DFT results

In2SeS2 [R-3m] was studied in r2SCAN+rVV10, where its mass density equals 5.30 g/cm^3, its E_hull (compound itself excluded from the hull) equals 33 meV/atom and its atomisation energy per atom equals 3.52 eV/atom.
Within r²SCAN, Zr4GaN3 [P63/mmc] is found to have a mass density of 7.03 g/cm^3, an E_hull (compound itself excluded from the hull) of 33 meV/atom, an atomisation energy per atom of 6.61 eV/atom and an electronic density of states at the Fermi level N(EF) of 0.24 per eV per atom.
Within r²SCAN, Sn16AuBa2 [Fd-3m] is found to have a mass density of 5.64 g/cm^3, an E_hull (compound itself excluded from the hull) of 45 meV/atom, an atomisation energy per atom of 3.35 eV/atom and an electronic density of states at the Fermi level N(EF) of 0.18 per eV per atom.
TiZrPb2O6 [R3m] was studied in r²SCAN, where its mass density equals 7.97 g/cm^3, its E_hull (compound itself excluded from the hull) equals 31 meV/atom and its atomisation energy per atom equals 5.92 eV/atom.
Within r²SCAN, Al4PdNaAs2 [R-3m] is found to have a mass density of 4.03 g/cm^3, an E_hull (compound itself excluded from the hull) of -11 meV/atom, an atomisation energy per atom of 3.80 eV/atom and an electronic density of states at the Fermi level N(EF) of 0.10 per eV per atom.
Within r2SCAN+rVV10, BiPbSe3 [R3m] is found to have a mass density of 7.68 g/cm^3, an E_hull (compound itself excluded from the hull) of 110 meV/atom, an atomisation energy per atom of 3.13 eV/atom and an electronic density of states at the Fermi level N(EF) of 0.70 per eV per atom.
Within r²SCAN, Nb3YO6 [P-62m] is found to have a mass density of 6.02 g/cm^3, an E_hull (compound itself excluded from the hull) of -26 meV/atom and an atomisation energy per atom of 7.04 eV/atom.
Within r²SCAN, Zn3Be11S13 [P1] is found to have a mass density of 2.83 g/cm^3, an E_hull (compound itself excluded from the hull) of 49 meV/atom and an atomisation energy per atom of 4.23 eV/atom.
Ti4BeZn3Cs8O16 [I-4] was studied in r²SCAN, where its mass density equals 4.83 g/cm^3, its E_hull (compound itself excluded from the hull) equals 18 meV/atom and its atomisation energy per atom equals 4.87 eV/atom.
AlIn7As8 [F-43m] was studied in r2SCAN+rVV10, where its mass density equals 5.42 g/cm^3, its E_hull (compound itself excluded from the hull) equals 8 meV/atom and its atomisation energy per atom equals 3.31 eV/atom.
Within r²SCAN, Al6Ga6MgTb4 [Im-3m] is found to have a mass density of 6.27 g/cm^3, an E_hull (compound itself excluded from the hull) of 17 meV/atom and an electronic density of states at the Fermi level N(EF) of 0.42 per eV per atom.
FeMgCaLiO4 [P21/m] was studied in r2SCAN+U+rVV10, where its mass density equals 3.22 g/cm^3 and its E_hull (compound itself excluded from the hull) equals 95 meV/atom.